Calculated properties

Q: What does SevenNet-l3i5 (machine-learned potential) give for CuBSSe in Cc, monoclinic?
A: The mean atomic volume is 15.7 Å3/atom.

Q: What does r2SCAN+rVV10 give for SnZn$_{3}$Se$_{3}$Te in P3m1, trigonal?
A: The mean atomic volume is 26.4 Å3/atom.